Calculated properties

Q: What does BLYP give for AsGaIn4Sb4 (R3m, #160) (at 6 GPa)?
A: The density of states within about 0.2 eV of the Fermi level is 0.038 states/eV per atom.

Task: estimate the PBEsol result for AlNTa (P4/nmm, #129).
Answer: density of states within about 0.2 eV of the Fermi level 0.369 states/eV per atom, shear modulus (Hill average) 65.25 GPa, Young's modulus (Hill average) 171.8 GPa, elastic constant C11 446.7 GPa, elastic constant C12 129.4 GPa and elastic constant C13 98.70 GPa

Q: What does LAK give for Mo3TaW2 (P2/m, #10)?
A: The density of states within about 0.2 eV of the Fermi level is 0.361 states/eV per atom.

Task: estimate the r²SCAN+D3(BJ)+SOC result for CCu2Sc2 (R-3m, #166).
Answer: density of states within about 0.2 eV of the Fermi level 0.358 states/eV per atom

Q: What does WC give for HfNiBi (F-43m) (+1.5% biaxial strain in the (110) plane)?
A: The density of states within about 0.2 eV of the Fermi level is 0.608 states/eV per atom and the mean Fermi velocity is 4.651 10⁵ m/s.

Task: estimate the rev-vdW-DF2 result for GeNi5 (Cmmm, #65).
Answer: density of states within about 0.2 eV of the Fermi level 1.286 states/eV per atom, spin polarisation near the Fermi level -20.90 % and largest spin moment on one atom 0.139 μB

Task: estimate the OFR2 result for LaO2 (I4/mmm, #139).
Answer: density of states within about 0.2 eV of the Fermi level 0.398 states/eV per atom and mean Fermi velocity 5.350 10⁵ m/s

Task: estimate the PBEsol result for CN3Zr4 (Cmmm, #65).
Answer: density of states within about 0.2 eV of the Fermi level 0.281 states/eV per atom, shear modulus (Hill average) 170.1 GPa, Young's modulus (Hill average) 419.1 GPa, Poisson's ratio (Hill average) 0.232, longitudinal speed of sound in a polycrystal 8.211 km/s and transverse speed of sound in a polycrystal 4.851 km/s

Task: estimate the r2SCAN result for CoHfNiSi3 (R3m, #160) (at 2 GPa).
Answer: density of states within about 0.2 eV of the Fermi level 0.313 states/eV per atom

Q: What does HSE06 give for MoSi2V5 (P-4m2, #115) (remark: doubtful: the average over energy may be far from the value at the Fermi level itself, and can even change the other way)?
A: The density of states within about 0.2 eV of the Fermi level is 0.904 states/eV per atom.

Task: estimate the HSE06 result for BaBiS3 (Imma).
Answer: density of states within about 0.2 eV of the Fermi level 0.294 states/eV per atom

Task: estimate the r2SCAN result for F6WY (Fm-3m, #225).
Answer: density of states within about 0.2 eV of the Fermi level 1.693 states/eV per atom

Q: What does r²SCAN+SOC give for InMg3Pt2 (P4/mmm, #123)?
A: The density of states within about 0.2 eV of the Fermi level is 0.257 states/eV per atom.

Task: estimate the r2SCAN result for BSbSi2 (I-42d, #122) (on the lattice of BSi2As).
Answer: density of states within about 0.2 eV of the Fermi level 0.057 states/eV per atom

Task: estimate the PBEsol result for Cu2Hf (P6/mmm, #191) (+1.5% biaxial strain in the (0001) plane).
Answer: density of states within about 0.2 eV of the Fermi level 0.531 states/eV per atom, mean Fermi velocity 4.479 10⁵ m/s and mean in-plane stress, positive in tension 3.295 GPa

Task: estimate the LDA result for Sr2CuO3 (Immm) (-1.2% biaxial strain in the (001) plane).
Answer: density of states within about 0.2 eV of the Fermi level 0.121 states/eV per atom

Task: estimate the MS0 result for PbTeZr (P4/nmm, #129) (on the lattice of ZrGeTe).
Answer: density of states within about 0.2 eV of the Fermi level 0.273 states/eV per atom

Q: What does HSE12s+SOC give for C2HfW2 (Immm, #71) (on the lattice of TiW2C2)?
A: The density of states within about 0.2 eV of the Fermi level is 0.328 states/eV per atom.

Task: estimate the r²SCAN+rVV10 result for S4Se2V2Zr (P-3m1, #164) (-0.75% biaxial strain in the (0001) plane).
Answer: density of states within about 0.2 eV of the Fermi level 0.337 states/eV per atom, spin polarisation near the Fermi level 84.39 %, largest spin moment on one atom 1.260 μB, energy relative to the unstrained cell 0.943 meV/atom and mean in-plane stress, positive in tension -1.133 GPa

Task: estimate the rVV10 result for NbZnI4 (C2/m).
Answer: density of states within about 0.2 eV of the Fermi level 0.740 states/eV per atom, shear modulus (Hill average) 12.63 GPa, Young's modulus (Hill average) 31.90 GPa and Poisson's ratio (Hill average) 0.263

Q: What does r2SCAN give for Zr2CS MAX phase (P63/mmc) (-3% biaxial strain in the (10-10) plane)?
A: The density of states within about 0.2 eV of the Fermi level is 0.177 states/eV per atom, the energy relative to the unstrained cell is 32.79 meV/atom and the mean in-plane stress, positive in tension is -11.62 GPa.

Q: What does r²SCAN+rVV10 give for CoIn2Ir3Zr2 (C222, #21) (+3% biaxial strain in the (010) plane)?
A: The density of states within about 0.2 eV of the Fermi level is 0.266 states/eV per atom, the spin polarisation near the Fermi level is 52.25 %, the largest spin moment on one atom is 1.570 μB, the energy relative to the unstrained cell is -35.07 meV/atom and the mean in-plane stress, positive in tension is 0.312 GPa.

Task: estimate the HSE06 result for InTa3 (Pm-3n, #223).
Answer: density of states within about 0.2 eV of the Fermi level 1.190 states/eV per atom

Q: What does HSE06 give for GeLaNi (P4/nmm, #129) (on the lattice of LaRuGe)?
A: The density of states within about 0.2 eV of the Fermi level is 0.549 states/eV per atom.